With optPBE-vdW, we obtain for Sc6Bi2SbSe3 (C2/m) a DOS within ~0.4 eV of E_F of 0.547 states/eV per atom and an energy of mixing ΔE_mix (reference states: Sc2BiSe and Sc2SbSe, both in space group R-3m) of 1.354 meV/atom.

Calculations on Bi substituting for Si (next to 4 Si and 4 Zr) in ZrSi2 (C2/c) (1 in 20) with OFR2 yield a DOS within ~0.4 eV of E_F of 0.327 states/eV per atom.

Calculations on a substitutional Ti impurity at the Nb site (site 1 of 4) in orthorhombic IrWNb6 (Amm2) (site fraction 1/24) with OFR2 yield a DOS within ~0.4 eV of E_F of 0.770 states/eV per atom.

Calculations on a substitutional Mg impurity at the In site in tetragonal In2Ru (P4/mmm) (site fraction 1/16) with vdW-DF3-opt2 yield a DOS within ~0.4 eV of E_F of 0.485 states/eV per atom.

With HSE06, we obtain for a neutral Al-on-Ge antisite in ScAlGe (P4/nmm) (24-atom cell) a DOS within ~0.4 eV of E_F of 0.398 states/eV per atom.

Calculations on a neutral Nb-site vacancy (next to 7 Al, 5 Co and 4 Nb) in orthorhombic AlCoNb (Amm2) (36 atoms/cell) with r2SCAN yield a DOS within ~0.4 eV of E_F of 0.858 states/eV per atom.

With OFR2, we obtain for a substitutional Ni impurity at the Rh site (site 1 of 2) in tetragonal PdRh4V5 (P4/mmm) (dopant: Ni, 25%) a DOS within ~0.4 eV of E_F of 1.091 states/eV per atom.

With rev-vdW-DF2, we obtain for a neutral Pd vacancy (site 6 of 7) in PtPd14Bi (Amm2) (32-atom cell) a DOS within ~0.4 eV of E_F of 1.508 states/eV per atom.